Computed values

| Formula | Case | Method | Remark | Result |
|---|---|---|---|---|
| dissociation of adsorbed CH2C(OH)CHCO into adsorbed CH2C(O)CHCO and H on Rh(111) | - | harmonic transition-state theory on optB88-vdW//rev-vdW-DF2 | the same calculation in rev-vdW-DF2 missed its lab check on barriers | log10 k_fwd (s⁻¹) at 200 °C 8.0; log10 k_fwd (s⁻¹) at 300 °C 8.8; log10 k_fwd (s⁻¹) at 400 °C 9.4; base-10 logarithm of the per-site reverse rate constant in s⁻¹ at 300 °C and unit coverages 6.2; log10 of the reaction probability per gas-surface collision at 300 °C 0.0 |
| reaction iPr-amd* → CH3CH(CH3)NC(CH3)NC(CH3)CH3* + H* on Cu(111) | iPr-amd: N,N'-diisopropylacetamidinate | harmonic transition-state theory on rev-vdW-DF2 | this method missed its lab check on barriers | log10 k_fwd (s⁻¹) at 200 °C 3.4; log10 k_fwd (s⁻¹) at 300 °C 5.1; log10 k_fwd (s⁻¹) at 400 °C 6.3; base-10 logarithm of the per-site reverse rate constant in s⁻¹ at 300 °C and unit coverages 9.8 |
| reaction SiCl2F2* → SiClF2* + Cl* on Ru/Si-terminated CsCl-type RuSi(110) | - | harmonic transition-state theory on r2SCAN+rVV10//rev-vdW-DF2 | the same calculation in rev-vdW-DF2 missed its lab check on barriers | log10 k_fwd (s⁻¹) at 200 °C 4.7; log10 k_fwd (s⁻¹) at 300 °C 5.9; log10 k_fwd (s⁻¹) at 400 °C 6.7; base-10 logarithm of the per-site reverse rate constant in s⁻¹ at 300 °C and unit coverages -2.1; log10 of the reaction probability per gas-surface collision at 300 °C -6.8 |
| reaction Ru(PhEt)(chd)* → Ru(cyclo[CH2CHCHCHCHCH])(PhEt)* + H* on Ru(0001) precovered with 5.0 H per nm² | 1.59 nm² cell, PhEt: ethylbenzene, chd: 1,3-cyclohexadiene | harmonic transition-state theory on optB88-vdW//rev-vdW-DF2 | the same calculation in rev-vdW-DF2 missed its lab check on clean surfaces' barriers; the search may have missed a lower arrangement of the layer; may be too fast, as any rise to the separated fragments isn't counted | log10 k_fwd (s⁻¹) at 200 °C 2.8; log10 k_fwd (s⁻¹) at 300 °C 4.6; log10 k_fwd (s⁻¹) at 400 °C 5.9 |
| the reaction Ni(iPr-dad)2* → Ni(iPr-dad)* + iPr-dad* on Ni/Si-terminated NiSi(111) | iPr-dad: 1,4-diisopropyl-1,4-diazabutadiene | harmonic transition-state theory on r2SCAN+rVV10//rev-vdW-DF2 | the same calculation in rev-vdW-DF2 missed its lab check on barriers; the path may rise further; only an estimate, as no saddle converged | log10 k_fwd (s⁻¹) at 200 °C 8.9; log10 k_fwd (s⁻¹) at 300 °C 9.5; log10 k_fwd (s⁻¹) at 400 °C 9.8; log10 of the reaction probability per gas-surface collision at 300 °C 0.0 |
| the reaction AlH3F* → AlH3* + F* on Al-terminated RuAl(100) | - | harmonic transition-state theory on rev-vdW-DF2 | this method missed its lab check on barriers | log10 k_fwd (s⁻¹) at 200 °C 4.5; log10 k_fwd (s⁻¹) at 300 °C 6.1; log10 k_fwd (s⁻¹) at 400 °C 7.2; base-10 logarithm of the per-site reverse rate constant in s⁻¹ at 300 °C and unit coverages 9.6 |
| dissociation of adsorbed CH3CH into adsorbed CH3C and H on Mo(321) | - | harmonic transition-state theory on rev-vdW-DF2 | this method missed its lab check on barriers | log10 k_fwd (s⁻¹) at 200 °C 10.9; log10 k_fwd (s⁻¹) at 300 °C 11.3; log10 k_fwd (s⁻¹) at 400 °C 11.5; base-10 logarithm of the per-site reverse rate constant in s⁻¹ at 300 °C and unit coverages 3.6 |
| surface decomposition of AlHF* to AlH* + F* on the Al termination of Al3Ta(110) | - | harmonic transition-state theory on rev-vdW-DF2 | this method missed its lab check on barriers | log10 k_fwd (s⁻¹) at 200 °C 6.9; log10 k_fwd (s⁻¹) at 300 °C 8.0; log10 k_fwd (s⁻¹) at 400 °C 8.9; base-10 logarithm of the per-site reverse rate constant in s⁻¹ at 300 °C and unit coverages 13.1 |
| surface decomposition of CH3NH* to CH2NH* + H* on the Si termination of TaSi2(10-12) | - | harmonic transition-state theory on r2SCAN+rVV10//rev-vdW-DF2 | the same calculation in rev-vdW-DF2 missed its lab check on barriers | log10 k_fwd (s⁻¹) at 200 °C -3.8; log10 k_fwd (s⁻¹) at 300 °C -0.9; log10 k_fwd (s⁻¹) at 400 °C 1.1 |
| dissociation of Ir(hfac)(CO)2* into Ir(CO)2* and hfac* on Ir(211) | hfac: hexafluoroacetylacetonate | harmonic transition-state theory on r2SCAN+rVV10//rev-vdW-DF2 | the same calculation in rev-vdW-DF2 missed its lab check on barriers | log10 k_fwd (s⁻¹) at 200 °C 9.4; log10 k_fwd (s⁻¹) at 300 °C 10.0; log10 k_fwd (s⁻¹) at 400 °C 10.5; base-10 logarithm of the per-site reverse rate constant in s⁻¹ at 300 °C and unit coverages 3.1; log10 of the reaction probability per gas-surface collision at 300 °C 0.0 |
| surface reaction cyclo[CCCHCHCHCH]* → CCHCHCHCHC* on a Mo3Si(110) surface terminated by Si | - | harmonic transition-state theory on rev-vdW-DF2 | this method missed its lab check on barriers | log10 k_fwd (s⁻¹) at 200 °C -1.4; log10 k_fwd (s⁻¹) at 300 °C 1.2; log10 k_fwd (s⁻¹) at 400 °C 3.1; log10(k_−1/s⁻¹), reverse step, T = 300 °C 4.5 |
| the reaction Al(N(CH3)2)3* → Al(N(CH3)2)2* + N(CH3)2* on Al-terminated γ-TiAl(110) | - | harmonic transition-state theory on r2SCAN+rVV10//rev-vdW-DF2 | the same calculation in rev-vdW-DF2 missed its lab check on barriers; the slab's lower magnetic state isn't used | log10 k_fwd (s⁻¹) at 200 °C 5.4; log10 k_fwd (s⁻¹) at 300 °C 6.6; log10 k_fwd (s⁻¹) at 400 °C 7.5; base-10 logarithm of the per-site reverse rate constant in s⁻¹ at 300 °C and unit coverages 3.7; log10 of the reaction probability per gas-surface collision at 300 °C 0.0 |
| reaction HCl* → Cl* + H* on Si-terminated tetragonal MoSi2(112) precovered with 4.8 Cl per nm² | surface cell area 1.24 nm² | harmonic transition-state theory on rev-vdW-DF2 | this method missed its lab check on clean surfaces' barriers; the surface itself rearranges; the layer rearranges into a higher form than its reference, and a lower one may exist | log10 k_fwd (s⁻¹) at 200 °C 7.9; log10 k_fwd (s⁻¹) at 300 °C 8.7; log10 k_fwd (s⁻¹) at 400 °C 9.3; base-10 logarithm of the per-site reverse rate constant in s⁻¹ at 300 °C and unit coverages 1.3; log₁₀ of the reaction probability per gas-surface collision at 300 °C, without blocking by the layer -4.4 |
| the reaction AlClI2* → AlClI* + I* on Al/Sc-terminated Al3Sc(111) | - | harmonic transition-state theory on rev-vdW-DF2 | this method missed its lab check on barriers | log10 k_fwd (s⁻¹) at 200 °C 11.9; log10 k_fwd (s⁻¹) at 300 °C 12.0; log10 k_fwd (s⁻¹) at 400 °C 12.1; base-10 logarithm of the per-site reverse rate constant in s⁻¹ at 300 °C and unit coverages 10.7; log10 of the reaction probability per gas-surface collision at 300 °C 0.0 |
| the reaction W(CO)3* → W(CO)2* + CO* on Si-terminated tetragonal WSi2(112) | - | harmonic transition-state theory on rev-vdW-DF2 | this method missed its lab check on barriers | log10 k_fwd (s⁻¹) at 200 °C 4.9; log10 k_fwd (s⁻¹) at 300 °C 6.2; log10 k_fwd (s⁻¹) at 400 °C 7.2; base-10 logarithm of the per-site reverse rate constant in s⁻¹ at 300 °C and unit coverages 10.1 |
| reaction AlCl* + H* → Al* + HCl* on Al/Ni-terminated NiAl(110) | - | harmonic transition-state theory on optB88-vdW//rev-vdW-DF2 | the same calculation in rev-vdW-DF2 missed its lab check on barriers | log10 of the forward rate coefficient in s⁻¹ per surface site at 200 °C, for unit coverages of the reactants -10.3; log10 of the forward rate coefficient in s⁻¹ per surface site at 300 °C, for unit coverages of the reactants -6.2; log10 of the forward rate coefficient in s⁻¹ per surface site at 400 °C, for unit coverages of the reactants -3.3; base-10 logarithm of the per-site reverse rate constant in s⁻¹ at 300 °C and unit coverages 11.6 |
| reaction P2* → 2 P* on Si-terminated MnP-type RhSi(011) (axes b < a < c) | - | harmonic transition-state theory on rev-vdW-DF2 | this method missed its lab check on barriers | log10 k_fwd (s⁻¹) at 200 °C 9.3; log10 k_fwd (s⁻¹) at 300 °C 9.9; log10 k_fwd (s⁻¹) at 400 °C 10.4; base-10 logarithm of the per-site reverse rate constant in s⁻¹ at 300 °C and unit coverages 8.6 |
| surface decomposition of CH3C(CH2)N* to CH2C(CH2)N* + H* on the Si termination of NiSi2(111) | - | harmonic transition-state theory on optB88-vdW//rev-vdW-DF2 | the same calculation in rev-vdW-DF2 missed its lab check on barriers | log10 k_fwd (s⁻¹) at 200 °C 3.3; log10 k_fwd (s⁻¹) at 300 °C 4.9; log10 k_fwd (s⁻¹) at 400 °C 6.0; base-10 logarithm of the per-site reverse rate constant in s⁻¹ at 300 °C and unit coverages 4.3 |
| the reaction SiBrCl3* → SiCl3* + Br* on Si/Ti-terminated C54-TiSi2(131) (axes a < b < c) | - | harmonic transition-state theory on optB88-vdW//rev-vdW-DF2 | the same calculation in rev-vdW-DF2 missed its lab check on barriers; no saddle was found on the path | log10 k_fwd (s⁻¹) at 200 °C 12.8; log10 k_fwd (s⁻¹) at 300 °C 12.9; log10 k_fwd (s⁻¹) at 400 °C 13.0; base-10 logarithm of the per-site reverse rate constant in s⁻¹ at 300 °C and unit coverages -8.9; log10 of the reaction probability per gas-surface collision at 300 °C 0.0 |
| the reaction CH2C(CH2)NC* → CH2CCH2* + CN* on Ni-terminated δ-Ni2Si(100) (axes b < a < c) | - | harmonic transition-state theory on RPBE//rev-vdW-DF2 | - | log10 k_fwd (s⁻¹) at 200 °C 0.7; log10 k_fwd (s⁻¹) at 300 °C 3.1; log10 k_fwd (s⁻¹) at 400 °C 4.7; base-10 logarithm of the per-site reverse rate constant in s⁻¹ at 300 °C and unit coverages 2.3 |
| reaction Ti(HN(CH3)2)(N(CH3)2)2Cp(NH)* → Ti(N(CH3)2)2Cp(NH)* + HN(CH3)2* on N/Ti-terminated TiN(100) | - | harmonic transition-state theory on r2SCAN+rVV10//rev-vdW-DF2 | the same calculation in rev-vdW-DF2 missed its lab check on barriers; the barrier may be far too high, as the path may not begin at the reactant's lowest pose | log10 k_fwd (s⁻¹) at 200 °C -1.7; log10 k_fwd (s⁻¹) at 300 °C 1.2; log10 k_fwd (s⁻¹) at 400 °C 3.1; base-10 logarithm of the per-site reverse rate constant in s⁻¹ at 300 °C and unit coverages -4.6 |
| elementary step SiHN(CH3)2(ad) → N(CH3)2(ad) + SiH(ad) on HfSi(210) terminated by Si atoms (axis order b < c < a) | - | harmonic transition-state theory on RPBE//rev-vdW-DF2 | - | log10 k_fwd (s⁻¹) at 200 °C 3.8; log10 k_fwd (s⁻¹) at 300 °C 5.4; log10 k_fwd (s⁻¹) at 400 °C 6.6; base-10 logarithm of the per-site reverse rate constant in s⁻¹ at 300 °C and unit coverages 8.1 |
| elementary step Al(CH3)2Cl* → Al(CH3)2* + Cl* at the Al/Ir-terminated (110) surface of IrAl | - | harmonic transition-state theory on optB88-vdW//rev-vdW-DF2 | the same calculation in rev-vdW-DF2 missed its lab check on barriers | log10 k_fwd (s⁻¹) at 200 °C 7.5; log10 k_fwd (s⁻¹) at 300 °C 8.5; log10 k_fwd (s⁻¹) at 400 °C 9.3; base-10 logarithm of the per-site reverse rate constant in s⁻¹ at 300 °C and unit coverages 10.8; log10 of the reaction probability per gas-surface collision at 300 °C 0.0 |
| the reaction iPr-amd* + NH3* → HiPr-amd* + NH2* on Co(0001) | HiPr-amd: N,N'-diisopropylacetamidine, iPr-amd: N,N'-diisopropylacetamidinate | harmonic transition-state theory on rev-vdW-DF2 | this method missed its lab check on barriers | log10 of the forward rate coefficient in s⁻¹ per surface site at 200 °C, for unit coverages of the reactants 2.5; log10 of the forward rate coefficient in s⁻¹ per surface site at 300 °C, for unit coverages of the reactants 4.1; log10 of the forward rate coefficient in s⁻¹ per surface site at 400 °C, for unit coverages of the reactants 5.2; base-10 logarithm of the per-site reverse rate constant in s⁻¹ at 300 °C and unit coverages 8.1 |
| surface reaction Ta(HI)NI3* → TaNI3* + HI* on the N termination of ε-phase TaN(10-11) | - | harmonic transition-state theory on RPBE//rev-vdW-DF2 | the path may rise further; only an estimate, as no saddle converged | log10 k_fwd (s⁻¹) at 200 °C 12.2; log10 k_fwd (s⁻¹) at 300 °C 12.2; log10 k_fwd (s⁻¹) at 400 °C 12.2; base-10 logarithm of the per-site reverse rate constant in s⁻¹ at 300 °C and unit coverages -1.2 |
| surface decomposition of CH2C* to CHC* + H* on the Si termination of CoSi2(111) | - | harmonic transition-state theory on RPBE//rev-vdW-DF2 | - | log10 k_fwd (s⁻¹) at 200 °C -0.8; log10 k_fwd (s⁻¹) at 300 °C 1.4; log10 k_fwd (s⁻¹) at 400 °C 3.0; base-10 logarithm of the per-site reverse rate constant in s⁻¹ at 300 °C and unit coverages 3.2 |
| reaction Ir(cod)* → Ir* + cod* on Si-terminated IrSi(011) (axes b < a < c) | cod: 1,5-cyclooctadiene | harmonic transition-state theory on RPBE//rev-vdW-DF2 | only an estimate, as no saddle converged | log10 k_fwd (s⁻¹) at 200 °C -9.4; log10 k_fwd (s⁻¹) at 300 °C -5.2; log10 k_fwd (s⁻¹) at 400 °C -2.3; base-10 logarithm of the per-site reverse rate constant in s⁻¹ at 300 °C and unit coverages 11.6 |
| cyclo[CH2CH2CH2CH2CHCH]_ads → cyclo[CH2CH2CH2CHCHCH]_ads + H_ads at the tungsten (110) surface | - | harmonic transition-state theory on RPBE//rev-vdW-DF2 | - | log10 k_fwd (s⁻¹) at 200 °C 10.5; log10 k_fwd (s⁻¹) at 300 °C 11.0; log10 k_fwd (s⁻¹) at 400 °C 11.3; base-10 logarithm of the per-site reverse rate constant in s⁻¹ at 300 °C and unit coverages 7.3; log10 of the reaction probability per gas-surface collision at 300 °C -2.4 |
| reaction of adsorbed CpTiCl3 with adsorbed Al(CH3)2 to give adsorbed CpTiCl2 and Al(CH3)2Cl on Al3Ti(110) with Al termination | - | harmonic transition-state theory on RPBE//rev-vdW-DF2 | a lower minimum lies just before the saddle; further bonds break past the saddle | log10 of the forward rate coefficient in s⁻¹ per surface site at 200 °C, for unit coverages of the reactants 4.6; log10 of the forward rate coefficient in s⁻¹ per surface site at 300 °C, for unit coverages of the reactants 5.7; log10 of the forward rate coefficient in s⁻¹ per surface site at 400 °C, for unit coverages of the reactants 6.5 |
| the reaction NiCp2* + O* → Ni(cyclo[CCHCHCHCH])(Cp)* + OH* on Ni(111) | - | harmonic transition-state theory on rev-vdW-DF2 | this method missed its lab check on barriers | log10 of the forward rate coefficient in s⁻¹ per surface site at 200 °C, for unit coverages of the reactants 2.5; log10 of the forward rate coefficient in s⁻¹ per surface site at 300 °C, for unit coverages of the reactants 4.2; log10 of the forward rate coefficient in s⁻¹ per surface site at 400 °C, for unit coverages of the reactants 5.5; base-10 logarithm of the per-site reverse rate constant in s⁻¹ at 300 °C and unit coverages -9.4 |
| reaction cyclo[C(CH2CH3)CH2CH2CHCH]* → EtCpH* + H* on Al/Co-terminated CoAl(110) | EtCpH: 1-ethylcyclopentadiene | harmonic transition-state theory on rev-vdW-DF2 | this method missed its lab check on barriers | log10 k_fwd (s⁻¹) at 200 °C 8.9; log10 k_fwd (s⁻¹) at 300 °C 9.5; log10 k_fwd (s⁻¹) at 400 °C 10.0; base-10 logarithm of the per-site reverse rate constant in s⁻¹ at 300 °C and unit coverages 2.8 |
| dissociation of adsorbed CH2NH into adsorbed CH2N and H on Pt(111) | - | harmonic transition-state theory on RPBE//rev-vdW-DF2 | - | log10 k_fwd (s⁻¹) at 200 °C 1.3; log10 k_fwd (s⁻¹) at 300 °C 3.5; log10 k_fwd (s⁻¹) at 400 °C 5.0; base-10 logarithm of the per-site reverse rate constant in s⁻¹ at 300 °C and unit coverages 3.9; log10 of the reaction probability per gas-surface collision at 300 °C -10.0 |